DFT results

compound & case & theory & remark & 298 K enthalpy referenced to the isolated reactants [kJ/mol] \\
\hline
product complex of the gas-phase protolysis Ru(CH2CHCH2)2(cod) + HI → Ru(CH2CHCH2)(cod)I + CH3CHCH2 & singlet; cod: 1,5-cyclooctadiene & PBE0-D3(BJ)//ωB97X-D3(BJ) & not checked against measurements & -87.1 \\